a-SiO₂ with F coverage of 4.1 nm⁻², C atom (bonded to 2 H, N and C; one of 4 alike) of intact adsorbed Hf(NEtMe)4, coverage 0.69 per nm²
functional: r2SCAN ΔSCF on r2SCAN+rVV10 geometries
remark: not checked against measurements; one small patch, and a learned potential made the glass; the surface is metastable, as it has a lower form
C 1s binding energy shift relative to C bonded to 2 H, N and C in gas-phase Hf(NEtMe)4: 0.49 eV
initial-state part of the C 1s binding-energy shift relative to C bonded to 2 H, N and C in gaseous Hf(NEtMe)4: 1.02 eV
screening contribution to the C 1s binding-energy shift relative to gas-phase tetrakis(ethylmethylamido)hafnium (C bonded to 2 H, N and C): -0.53 eV

SiC in P6₃mc, Ge dopant on the Si sublattice at the C core of the 30° Shockley partial on the basal plane, 4H polytype, Burgers vector 1/3⟨1-100⟩, line along ⟨11-20⟩, glide plane (0001), core structure: glide set, with its core atoms paired along the line, one defect per 12.3 Å of line
functional: HSE06 on r2SCAN geometries
remark: the same calculation in r2SCAN missed its lab check in Si
binding energy to the dislocation in charge state 0 (positive = attractive): 0.26 eV